[rVV10] C2I4O2Pt2 (C2/c), +1.6% biaxial strain in the (010) plane: average volume per atom = 28.6 Å3/atom